Computed values

DFT (PBE) gives a neutral Ge monovacancy in monoclinic GeSi$_{2}$O$_{6}$ (space group C2) (36-atom cell, from the pure elements) (remark: doubtful: it includes the strain energy of another functional's geometry) a defect formation energy of 12.20 eV. MS2 gives neutral antisite Zr on the Ti sublattice in orthorhombic Ba$_{3}$ZrTi$_{2}$O$_{9}$ (barium zirconium titanium oxide) (space group Amm2) (30-atom cell, from the pure elements) (remark: doubtful: it includes the strain energy of another functional's geometry) a defect formation energy of -0.94 eV. MACE-MPA-0 (machine-learned potential) gives a neutral Li interstitial in Al2NP (space group R3m) (under +0.75% of biaxial strain in the (0001) plane (on the ordered crystal's own axes), 28-atom cell, from the pure elements) a defect formation energy of -0.03 eV. PET-OMat-S (machine-learned potential) predicts that the neutral Hf self-interstitial in trigonal HfAsI (space group P3m1) (under -1% of biaxial strain in the (0001) plane (on the ordered crystal's own axes), 27-atom cell, from the pure elements) (remark: doubtful: it includes the strain energy of another functional's geometry) has a defect formation energy of 0.56 eV. DFT (PBEsol) gives neutral antisite Ti on the Nb sublattice (site 1 of 2) in tetragonal intermetallic Ti$_{4}$Nb$_{3}$Al$_{9}$ (space group P4/mmm) (32-atom cell, from the pure elements) a defect formation energy of -0.28 eV. DFT (PBE) gives a neutral Re monovacancy in orthorhombic Re$_{2}$MoO$_{9}$ (rhenium molybdenum oxide) (space group Cmmm) (24-atom cell, from the pure elements) (remark: doubtful) a defect formation energy of 11.25 eV. PET-OMat-S+D3(BJ) (machine-learned potential) gives a neutral Ga vacancy (site 4 of 4) in Ga2SeS (space group P-3m1) (48-atom cell, from the pure elements) a defect formation energy of 2.59 eV. MACE-MPA-0 (machine-learned potential) predicts that a neutral Si vacancy (site 2 of 3) in Pt2Ni6GeSi3 (space group Pm) (24-atom cell, from the pure elements) has a defect formation energy of 2.29 eV. r2SCAN+rVV10 gives neutral antisite S on the Mo sublattice in 2H-MoS$_{2}$ (space group P6$_{3}$/mmc) (under +1% of biaxial strain in the (0001) plane, 24-atom cell, Mo-rich) (remark: doubtful: it includes the strain energy of another functional's geometry) a defect formation energy of 7.84 eV. r2SCAN+rVV10 predicts that a neutral P monovacancy in triclinic ordered CaBe$_{2}$As$_{1.5}$P$_{0.5}$ (space group P1) (50-atom cell, from the pure elements) (remark: doubtful: it includes the strain energy of another functional's geometry) has a defect formation energy of 4.36 eV. DFT (PBE) gives neutral antisite Zn on the Te sublattice in trigonal ZnCd$_{2}$Se$_{2}$Te (space group P3m1) (24-atom cell, from the pure elements) (remark: doubtful) a defect formation energy of 3.01 eV. DFT (PBE) gives neutral interstitial H in cubic Au (space group Fm$\bar{3}$m) (27-atom cell, from the pure elements) (remark: doubtful: it includes the strain energy of another functional's geometry) a defect formation energy of 0.90 eV.